{"compound": "Ge6O", "space_group": "P-31m", "system": "at 20 GPa", "method": "PBE+SOC", "remark": "doubtful: the k-mesh, or the interpolation on it, may be too coarse", "N(E) within ~0.2 eV of E_F [states/eV per atom]": 0.410}
{"compound": "ordered PtGe₀.₂₅Si₀.₇₅", "space_group": "R3, No. 146", "system": "on the lattice of Co4GeSi3", "method": "r²SCAN", "N(E) within ~0.2 eV of E_F [states/eV per atom]": 0.209}
{"compound": "Bi₂TiScO₆", "space_group": "Amm2, No. 38", "system": "on the lattice of Bi2TiAlO6", "method": "r2SCAN+rVV10", "N(E) within ~0.2 eV of E_F [states/eV per atom]": 0.296}
{"compound": "TaWS₄", "system": "two-dimensional crystal", "method": "optB88-vdW", "N(E) within ~0.2 eV of E_F [states/eV per atom]": 0.389}
{"compound": "AlP", "space_group": "P6̄m2, No. 187", "system": "at 2 GPa", "method": "r2SCAN+rVV10", "N(E) within ~0.2 eV of E_F [states/eV per atom]": 0.268, "mean magnitude of the group velocity on the Fermi surface [10⁵ m/s]": 12.49, "H − H(P63/mmc) [meV/atom]": -81.30}
{"compound": "B2 MgAg", "space_group": "Pm-3m", "method": "r2SCAN+D4", "N(E) within ~0.2 eV of E_F [states/eV per atom]": 0.273, "mean magnitude of the group velocity on the Fermi surface [10⁵ m/s]": 13.41}
{"compound": "C15 ScAl₂", "space_group": "Fd3̄m, No. 227", "method": "r²SCAN", "N(E) within ~0.2 eV of E_F [states/eV per atom]": 0.579}
{"compound": "NdAlSi", "space_group": "I4₁md, No. 109", "system": "-1.5% biaxial strain in the (001) plane", "method": "PBE", "N(E) within ~0.2 eV of E_F [states/eV per atom]": 2.128, "spin polarization near the Fermi level [%]": 83.98, "maximum local spin moment [Bohr magnetons]": 3.085, "energy difference ΔE with respect to the unstrained lattice [meV/atom]": 21.82, "avg. in-plane stress (+ = tension) [GPa]": -2.045}